First-principles data

cation-codoped polar orthorhombic Hf0.5Zr0.5O2 containing Ga (6.25% of cation sites) and Ta (6.25% of cation sites), stress-free, one quasi-random Hf14Zr14Ga2Ta2O64 cell, single domain, axis 1 the long one and 3 along the polarization as counted from fluorite by HSE06 (remark: not checked against measurements) → piezoelectric constant e33 -1.62 C/m², piezoelectric constant e31 -2.80 C/m², piezoelectric constant e32 -1.81 C/m², piezoelectric constant e15 -0.49 C/m², piezoelectric constant e24 0.67 C/m²
Be/Zr co-substituted wurtzite GaN with cation-site fractions of 16.7% Be and 16.7% Zr, stress-free, one quasi-random Ga32Be8Zr8N48 cell, single domain by PBEsol (remark: not checked against measurements) → piezoelectric constant e33 2.09 C/m², piezoelectric constant e31 -0.61 C/m², piezoelectric constant e15 -0.22 C/m², piezoelectric constant e31,f of a clamped film -1.53 C/m²
Zn/Ge co-substituted wurtzite GaN with cation-site fractions of 4.17% Zn and 4.17% Ge, stress-free, one quasi-random Ga44Zn2Ge2N48 cell, single domain by PBEsol (remark: not checked against measurements) → piezoelectric constant e33 0.74 C/m², piezoelectric constant e31 -0.43 C/m², piezoelectric constant e15 -0.29 C/m², piezoelectric constant e31,f of a clamped film -0.61 C/m²
polar orthorhombic (Pca21) Hf0.5Zr0.5O2, (011) film at +1% biaxial strain, one quasi-random Hf16Zr16O64 cell, single domain, axis 1 the long one and 3 along the polarization as counted from fluorite by r2SCAN (remark: not checked against measurements) → piezoelectric constant e33 -1.50 C/m², piezoelectric constant e31 -2.50 C/m², piezoelectric constant e32 -1.86 C/m², piezoelectric constant e15 -0.45 C/m², piezoelectric constant e24 0.63 C/m²
polar orthorhombic (space group No. 29) HfO2 co-substituted with La (6.25% of cation sites) and Y (6.25% of cation sites) plus compensating O-site vacancies (3.12% of O sites), stress-free, one quasi-random Hf28La2Y2O62 cell, single domain, axis 1 the long one and 3 along the polarization as counted from fluorite by r2SCAN (remark: not checked against measurements) → piezoelectric constant e33 -0.86 C/m², piezoelectric constant e31 -0.57 C/m², piezoelectric constant e32 -1.02 C/m², piezoelectric constant e15 -0.03 C/m², piezoelectric constant e24 0.75 C/m²
Ba-doped polar orthorhombic HfO2 (Pca2₁) with Ba on 3.12% of cation sites and charge-compensating vacancies on 1.56% of O sites, stress-free, one quasi-random Hf31BaO63 cell, single domain, axis 1 the long one and 3 along the polarization as counted from fluorite by r2SCAN (remark: not checked against measurements) → piezoelectric constant e33 -1.29 C/m², piezoelectric constant e31 -1.89 C/m², piezoelectric constant e32 -1.62 C/m², piezoelectric constant e15 -0.33 C/m², piezoelectric constant e24 0.53 C/m²
wurtzite AlN with Sc on 25% of the cation sites, (0001) film at +3% biaxial strain, one quasi-random Al36Sc12N48 cell, single domain by PBEsol (remark: not checked against measurements) → piezoelectric constant e33 3.52 C/m², piezoelectric constant e31 -0.70 C/m², piezoelectric constant e15 -0.10 C/m², piezoelectric constant e31,f of a clamped film -3.74 C/m²
polar orthorhombic (Pca21) HfO2 with Ba on 3.12% of the cation sites and compensating vacancies on 1.56% of the O sites, (111) film at +3% biaxial strain, one quasi-random Hf31BaO63 cell, single domain, axis 1 the long one and 3 along the polarization as counted from fluorite by PBEsol (remark: not checked against measurements; functionals disagree widely) → piezoelectric constant e33 -2.30 C/m²
Mg/Hf co-substituted wurtzite AlN with cation-site fractions of 8.33% Mg and 8.33% Hf, (0001) film at +1% biaxial strain, one quasi-random Al40Mg4Hf4N48 cell, single domain by PBEsol (remark: not checked against measurements) → piezoelectric constant e33 2.27 C/m², piezoelectric constant e31 -0.66 C/m², piezoelectric constant e15 -0.26 C/m², piezoelectric constant e31,f of a clamped film -1.69 C/m²
wurtzite-structure AlN with 6.25% cation-site occupancy by hafnium and 2.08% charge-compensating metal-site vacancies, (0001) film at 0% biaxial strain, one quasi-random Al44Hf3N48 cell, single domain by r2SCAN (remark: not checked against measurements) → piezoelectric constant e33 1.65 C/m², piezoelectric constant e31 -0.55 C/m², piezoelectric constant e15 -0.31 C/m², piezoelectric constant e31,f of a clamped film -1.09 C/m²
wz-AlN with Sc on 41.7% of all cation sites, ordered into alternate cation layers along c, stress-free, Al28Sc20N48 cell, single domain by PBEsol → piezoelectric constant e33 2.17 C/m², piezoelectric constant e31 -0.62 C/m², piezoelectric constant e15 -0.30 C/m², piezoelectric constant e31,f of a clamped film -2.13 C/m²
wurtzite AlN with Gd on 16.7% of the cation sites, (0001) film at -3% biaxial strain, one quasi-random Al40Gd8N48 cell, single domain by PBEsol (remark: not checked against measurements) → piezoelectric constant e33 1.06 C/m², piezoelectric constant e31 -0.78 C/m², piezoelectric constant e15 -0.67 C/m², piezoelectric constant e31,f of a clamped film -1.17 C/m²
lanthanum-doped wurtzite Al0.75Sc0.25N (16.7% of cation sites), (0001) film at -2% biaxial strain, one quasi-random Al28Sc12La8N48 cell, single domain by r²SCAN+rVV10 (remark: not checked against measurements) → piezoelectric constant e33 1.44 C/m², piezoelectric constant e31 -0.81 C/m², piezoelectric constant e15 -0.75 C/m², piezoelectric constant e31,f of a clamped film -1.48 C/m²
polar orthorhombic (Pca21) HfO2 with Ti on 6.25% of the cation sites, (001) film at 0% biaxial strain, one quasi-random Hf30Ti2O64 cell, single domain, axis 1 the long one and 3 along the polarization as counted from fluorite by LDA (remark: not checked against measurements) → piezoelectric constant e33 -1.52 C/m², piezoelectric constant e31 -1.58 C/m², piezoelectric constant e32 -1.52 C/m², piezoelectric constant e15 -0.26 C/m², piezoelectric constant e24 0.76 C/m²
yttrium-doped wurtzite Al0.67Sc0.33N (8.33% of cation sites), stress-free, one quasi-random Al28Sc16Y4N48 cell, single domain by LDA (remark: not checked against measurements) → piezoelectric constant e33 2.93 C/m², piezoelectric constant e31 -0.81 C/m², piezoelectric constant e15 -0.29 C/m², piezoelectric constant e31,f of a clamped film -3.14 C/m²
wurtzite AlN with Zn on 8.33% of the cation sites and Si on 8.33% of the cation sites, (0001) film at -1% biaxial strain, one quasi-random Al40Zn4Si4N48 cell, single domain by r²SCAN+rVV10 (remark: not checked against measurements) → piezoelectric constant e33 1.22 C/m², piezoelectric constant e31 -0.64 C/m², piezoelectric constant e15 -0.38 C/m², piezoelectric constant e31,f of a clamped film -0.97 C/m²
Y-doped polar orthorhombic ZrO2 (Pca2₁) with Y on 6.25% of cation sites and charge-compensating vacancies on 1.56% of O sites, (111) film at -1% biaxial strain, one quasi-random Zr30Y2O63 cell, single domain, axis 1 the long one and 3 along the polarization as counted from fluorite by PBEsol (remark: not checked against measurements) → piezoelectric constant e33 -1.54 C/m², piezoelectric constant e31 -0.89 C/m², piezoelectric constant e32 -1.67 C/m², piezoelectric constant e15 -0.13 C/m², piezoelectric constant e24 0.78 C/m²
In/La co-substituted wurtzite AlN with cation-site fractions of 12.5% In and 12.5% La, stress-free, one quasi-random Al36In6La6N48 cell, single domain by LDA (remark: not checked against measurements) → piezoelectric constant e33 1.67 C/m², piezoelectric constant e31 -0.68 C/m², piezoelectric constant e15 -0.58 C/m², piezoelectric constant e31,f of a clamped film -1.32 C/m²
polar orthorhombic (Pca21) HfO2 with Al on 3.12% of the cation sites and V on 3.12% of the cation sites, stress-free, one quasi-random Hf30AlVO64 cell, single domain, axis 1 the long one and 3 along the polarization as counted from fluorite by PBEsol (remark: not checked against measurements) → piezoelectric constant e33 -1.51 C/m², piezoelectric constant e31 -2.56 C/m², piezoelectric constant e32 -1.69 C/m², piezoelectric constant e15 -0.45 C/m², piezoelectric constant e24 0.82 C/m²
lanthanum-doped wurtzite GaN (16.7% of cation sites), (0001) film at -2% biaxial strain, one quasi-random Ga40La8N48 cell, single domain by r²SCAN+rVV10 (remark: not checked against measurements) → piezoelectric constant e33 0.64 C/m², piezoelectric constant e31 -0.67 C/m², piezoelectric constant e15 -0.60 C/m², piezoelectric constant e31,f of a clamped film -0.91 C/m²
wurtzite GaN with Mg on 12.5% of the cation sites and Ti on 12.5% of the cation sites, stress-free, one quasi-random Ga36Mg6Ti6N48 cell, single domain by r2SCAN (remark: not checked against measurements) → piezoelectric constant e33 1.03 C/m², piezoelectric constant e31 -0.41 C/m², piezoelectric constant e15 -0.22 C/m², piezoelectric constant e31,f of a clamped film -0.76 C/m²
Li/Hf co-substituted wurtzite AlN with cation-site fractions of 2.08% Li and 4.17% Hf, stress-free, one quasi-random Al45Hf2LiN48 cell, single domain by r²SCAN+rVV10 (remark: not checked against measurements) → piezoelectric constant e33 1.72 C/m², piezoelectric constant e31 -0.63 C/m², piezoelectric constant e15 -0.31 C/m², piezoelectric constant e31,f of a clamped film -1.20 C/m²
gallium-doped wurtzite Al0.83Sc0.17N (50% of cation sites), stress-free, one quasi-random Ga24Al16Sc8N48 cell, single domain by r²SCAN+rVV10 (remark: not checked against measurements) → piezoelectric constant e33 1.42 C/m², piezoelectric constant e31 -0.57 C/m², piezoelectric constant e15 -0.31 C/m², piezoelectric constant e31,f of a clamped film -1.12 C/m²
Gd-doped polar orthorhombic HfO2 (Pca2₁) with Gd on 12.5% of cation sites and charge-compensating vacancies on 3.12% of O sites, (001) film at -2% biaxial strain, one quasi-random Hf28Gd4O62 cell, single domain, axis 1 the long one and 3 along the polarization as counted from fluorite by r2SCAN (remark: not checked against measurements; functionals disagree widely) → piezoelectric constant e33 -0.30 C/m²
wurtzite Al0.75Sc0.25N with Mg on 18.8% of the cation sites and compensating vacancies on 6.25% of the N sites, stress-free, one quasi-random Al27Sc12Mg9N45 cell, single domain by r2SCAN (remark: not checked against measurements) → piezoelectric constant e33 3.25 C/m², piezoelectric constant e31 -0.68 C/m², piezoelectric constant e15 -0.19 C/m², piezoelectric constant e31,f of a clamped film -4.21 C/m²
Ba-doped polar orthorhombic ZrO2 (Pca2₁) with Ba on 3.12% of cation sites and charge-compensating vacancies on 1.56% of O sites, (001) film at -2% biaxial strain, one quasi-random Zr31BaO63 cell, single domain, axis 1 the long one and 3 along the polarization as counted from fluorite by PBEsol (remark: not checked against measurements; functionals disagree widely) → piezoelectric constant e33 -0.98 C/m²
wurtzite AlN with Mg on 16.7% of the cation sites and Ti on 16.7% of the cation sites, (0001) film at +1% biaxial strain, one quasi-random Al32Mg8Ti8N48 cell, single domain by r2SCAN (remark: not checked against measurements) → piezoelectric constant e33 2.14 C/m², piezoelectric constant e31 -0.51 C/m², piezoelectric constant e15 -0.15 C/m², piezoelectric constant e31,f of a clamped film -1.60 C/m²
Li/Hf co-substituted wurtzite AlN with cation-site fractions of 8.33% Li and 16.7% Hf, stress-free, one quasi-random Al36Hf8Li4N48 cell, single domain by r²SCAN+rVV10 (remark: not checked against measurements) → piezoelectric constant e33 2.38 C/m², piezoelectric constant e31 -0.63 C/m², piezoelectric constant e15 -0.37 C/m², piezoelectric constant e31,f of a clamped film -1.85 C/m²
gallium-doped wurtzite Al0.83Sc0.17N (8.33% of cation sites), stress-free, one quasi-random Al36Sc8Ga4N48 cell, single domain by r²SCAN+rVV10 (remark: not checked against measurements) → piezoelectric constant e33 1.87 C/m², piezoelectric constant e31 -0.67 C/m², piezoelectric constant e15 -0.29 C/m², piezoelectric constant e31,f of a clamped film -1.46 C/m²
polar orthorhombic (Pca21) ZrO2 with Ca on 3.12% of the cation sites and Ta on 6.25% of the cation sites, stress-free, one quasi-random Zr29Ta2CaO64 cell, single domain, axis 1 the long one and 3 along the polarization as counted from fluorite by HSE06 (remark: not checked against measurements) → piezoelectric constant e33 -1.38 C/m², piezoelectric constant e31 -2.15 C/m², piezoelectric constant e32 -1.77 C/m², piezoelectric constant e15 -0.32 C/m², piezoelectric constant e24 0.67 C/m²
La-doped polar orthorhombic (Pca2_1) HfO2 with La on 6.25% of cation sites, compensating vacancies on 1.56% and uncompensated vacancies on 3.12% of the O sites, stress-free, one quasi-random Hf30La2O61 cell, single domain, axis 1 the long one and 3 along the polarization as counted from fluorite by PBEsol (remark: not checked against measurements; the gap is narrow, which makes responses unsure) → piezoelectric constant e33 -1.56 C/m², piezoelectric constant e31 -1.35 C/m², piezoelectric constant e32 -1.38 C/m², piezoelectric constant e15 -0.19 C/m², piezoelectric constant e24 0.67 C/m²
polar orthorhombic (Pca21) Hf0.5Zr0.5O2 with Be on 3.12% of the cation sites and compensating vacancies on 1.56% of the O sites, stress-free, one quasi-random Zr16Hf15BeO63 cell, single domain, axis 1 the long one and 3 along the polarization as counted from fluorite by r2SCAN (remark: not checked against measurements) → piezoelectric constant e33 -1.21 C/m², piezoelectric constant e31 -1.61 C/m², piezoelectric constant e32 -1.52 C/m², piezoelectric constant e15 -0.24 C/m², piezoelectric constant e24 0.67 C/m²